Computed values

Q: What does GGA-PBEsol give for the band of the Si-O stretch of OH bonded to Si (mixed with the bend of OH bonded to Si; motion of the slab's own bonds; the lower in wavenumber of 2 such; one mode per cell) at the reacting site before the step O-HfCl3* + Me2NNH2 → O-HfCl2(NHNMe2)* + HCl (earlier: HfCl4 binds at O-H and loses Cl as HCl) on α-cristobalite SiO$_{2}$(101) slab bearing 4.9 single silanols (≡Si-OH) per square nanometer of surface (in-plane cell area of 1.6 nm²)?
A: The mean length of the bonds involved in the stretch is 1.640 Å.

Q: What does rev-vdW-DF2 give for the band of the symmetric Hf-Cl stretch of Cl bonded to Hf (mixed with the motion of the slab's own bonds; one mode per cell) at the reacting site after the step O-H* + O-HfCl3* → (O)2HfCl2* + HCl (earlier: HfCl4 binds at O-H and loses Cl as HCl) on Si(100)-(2×1):H,OH (one of each per dimer, OH at the same end of every dimer in a row) (in-plane cell area of 1.2 nm²) (remark: the product may have lower forms)?
A: The mean length of the bonds involved in the stretch is 2.342 Å.